Simulation summary

Crystal & Space group & Case & Method & Remark & Result \\
\hline
the reaction Al(N(CH3)2)(Cp)* → Al(N(CH3)2)* + (Cp)* on Al-terminated Al3Ta(110) & - & - & harmonic transition-state theory on r2SCAN+rVV10//rev-vdW-DF2 & the same calculation in rev-vdW-DF2 missed its lab check on barriers & decadic logarithm of the forward rate coefficient in s⁻¹ at 200 °C -2.9; decadic logarithm of the forward rate coefficient in s⁻¹ at 300 °C -0.2; decadic logarithm of the forward rate coefficient in s⁻¹ at 400 °C 1.7; log10 of the backward rate constant in site⁻¹ s⁻¹ at 300 °C and unit coverages 6.5 \\
amorphous Si$_3$N$_4$ with 4.3×10¹⁴ cm⁻² NH$_2$ and 4.3×10¹⁴ cm⁻² NH & - & reaction [C4H10N]H* + Hf(NMe2)4 → [C4H10N]Hf(NMe2)3* + HNMe2 (Hf(NMe2)4 = tetrakis(dimethylamido)hafnium) at a full inhibitor layer of butylamine (bound by BuNH2 → C4H11N*; 1.7 per nm²), less one molecule per cell,, 1.16 nm² periodic slab, gas held at 10 Pa & transition-state theory on HSE06-D3(BJ)//r2SCAN+rVV10 & not checked against measurements; its edge-sharing tetrahedra may be unusually reactive; one patch of a glass that a learned potential made; the slab has a lower form; with estimated vibrations & log10 of the net turnover frequency in s⁻¹ at 150 °C, neglecting competing reactions 0.9; log10 of the net turnover frequency in s⁻¹ at 250 °C, neglecting competing reactions -0.5; log10 of the net turnover frequency in s⁻¹ at 350 °C, neglecting competing reactions -1.5 \\
MoCl$_5$(a) + H(a) → MoCl$_4$(a) + HCl(a) reaction on the Si-terminated (10$\bar{1}$1) slab of hexagonal MoSi$_2$ & - & - & rev-vdW-DF2 & the surface itself rearranges; the saddle is only one stage's, and another may be higher; DFT didn't follow the whole path & r(Mo···Cl) of the scissile bond in the transition structure 3.29 angstrom; r(Cl···H) of the newly forming bond in the transition structure 1.31 angstrom; magnitude of the TS imaginary frequency with the slab atoms held fixed 108 1/cm; net Bader charge on the adsorbate in the activated complex -1.28 e; ZPE correction to the forward barrier -0.02 eV \\
tetragonal (P42/nmc) HfO2 with La on 6.25% of the cation sites and compensating vacancies on 1.56% of the O sites & - & stress-free, one quasi-random Hf30La2O63 cell & r2SCAN+rVV10 & the tetragonal cell is distorted, and is tetragonal only on average & mean q$_B$(La) 2.15 e; mean q$_B$(Hf) 2.73 e; mean q$_B$(O) -1.37 e \\
Mo(110), with half a layer of O in threefold hollows (2×1) & - & W atom (bonded to 6 F, and to O of the surface) of intact adsorbed WF6, coverage 0.89 per nm² & PBEsol ΔSCF on r2SCAN+rVV10 geometries & its lab check passed, but had no case like this; its calibration, in a metal, may not carry over; less sure for a transition metal in a compound & binding energy E$_b$ of the tungsten 4f7/2 level with respect to the Fermi energy after calibration to one experimental line 34.78 eV \\
the gas-phase reaction Hf(CH3O)(MeCp)2(CH3) + SiH3NHSiH3 → Hf(N(SiH3)2)(CH3O)(MeCp)(CH3) + MeCpH & - & second reactant: a molecular model of an imide bridge; surface modeled: silicon nitride; MeCpH: 1-methylcyclopentadiene & ωB97M-V//ωB97X-D3(BJ) & - & Eckart tunneling correction factor for the highest transition state at 100 °C 3.1; Eckart tunneling correction factor for the highest transition state at 200 °C 1.9; Eckart tunneling correction factor for the highest transition state at 300 °C 1.5; Eckart tunneling correction factor for the highest transition state at 400 °C 1.4 \\
gaseous Si(SiH3)Cl2 & - & name: dichloro(silyl)silicon & CCSD(T)//ωB97X-D3(BJ) & - & adiabatic ionisation potential (AIP) 7.25 eV \\
crystalline YF$_3$ & Pnma & etch reaction YF3(s) + PMe3(g) → YF3(PMe3)(g) & HSE06-D3(BJ)//r2SCAN+rVV10 & only r2SCAN+rVV10 has a lab check's verdict & net reaction energy per atom removed 3.23 eV \\
amorphous In-Ga oxide (In:Ga = 3:1) & - & O atom (neighbours Ga at 1.83 Å (which has 4 O), In at 2.09 Å (5 O), In at 2.15 Å (5 O); 3.02 Å from the defect) at an O vacancy (charge 0; the missing O was bonded to 3 In and 1 Ga; nearest metals Ga at 1.5 Å, In at 1.8 Å, In at 2.4 Å, In at 3.3 Å and Ga at 3.3 Å) & HSE06 on r2SCAN geometries & such values missed their lab check; a learned potential made the glass & nuclear quadrupole coupling constant C_Q of ¹⁷O 4.95 MHz; EFG tensor asymmetry 0.32 \\
atomic O adsorbed on a free monolayer of WSe2 & - & coverage 0.66 per nm² & r2SCAN+rVV10 & - & Bader charge on the adsorbate (net, positive for electron loss) -1.19 e; vacuum-level change caused by the adsorbate 0.00 eV; adsorbate magnetic moment, Hirshfeld spin analysis, magnitude 0.00 μB \\
amorphous SiO2 with 4.1 OH per nm² & - & reaction [C4H9O3P]H* + Hf(MeCp)2Me(OMe) → [C4H9O3P]Hf(MeCp)2(OMe)* + CH4 (Hf(MeCp)2Me(OMe) = methoxo(methyl)bis(methylcyclopentadienyl)hafnium) at a full inhibitor layer of butylphosphonic acid (bound by BuPO3H2 + OH* → PC4H10O3* + H2O; 3.4 per nm²), 1.45 nm² cell & ωB97M-V//r2SCAN+rVV10 & not checked against measurements; a spectator ligand has slipped on or left its metal; one patch of a glass that a learned potential made; the separated products may be too high; the slab has a lower form & reaction energy to the fully separated products, referenced to the separated reactants -1.42 eV \\
amorphous In-Ga-Zn-O (In:Ga:Zn = 1:3:2) & - & O atom (bonded to 1 In and 2 Ga; 3.36 Å from the defect) at interstitial H (charge -1; as a hydroxyl; nearest metals Zn at 2.5 Å, In at 2.7 Å, Ga at 2.8 Å, In at 2.8 Å and In at 3.0 Å) & LAK on r2SCAN geometries & such values missed their lab check; a learned potential made the glass; metals trap two of the electrons, and in HSE06 such forms are almost never as stable as charge +1; includes a lasting rearrangement of the glass & nuclear quadrupole coupling constant C_Q of ¹⁷O 4.14 MHz \\